When an O atom (bonded to 2 In and 1 Ga; to 3 In and 1 Ga without the defect; 3.08 Å from the defect) at an O vacancy (charge +2; the missing O was bonded to 2 In and 1 Ga; nearest metals Ga at 2.1 Å, In at 2.4 Å, In at 2.8 Å, Ga at 3.5 Å and In at 3.8 Å) in amorphous InGaZnO4 generated with a cooling rate of 270 K/ps is calculated with LAK on r2SCAN geometries (remark: such values missed their lab check; a learned potential made the glass; includes a lasting rearrangement of the glass), the C_Q (e²qQ/h) of ¹⁷O is 3.36 MHz.